First-principles data

- hexagonal InPdU [P-62m]: HSE06 electronic density of states near the Fermi level (within about 0.2 eV) 0.462 states/eV per atom, electron spin polarization in an energy window around E_F 16.78 %, highest spin moment of any atom 2.069 μ_B [experiment: ordered moment = 1.5 μB (ZrNiAl type, single crystal, for U, square-up +-++- structure below 8.5 K, neutron diffraction)]
- HfZr4Zn [P4/mmm], (101) surface, 12.2 Å film: r²SCAN electronic density of states near the Fermi level (within about 0.2 eV) 1.261 states/eV per atom
- Sc4ZrZn [P4/mmm], (110) surface, 6.8 Å film: r²SCAN electronic density of states near the Fermi level (within about 0.2 eV) 1.823 states/eV per atom
- TaCo3 [P63/mmc], (0001) surface, 4.1 Å film: HSE03 electronic density of states near the Fermi level (within about 0.2 eV) 0.311 states/eV per atom, electron spin polarization in an energy window around E_F -13.08 %, highest spin moment of any atom 1.440 μ_B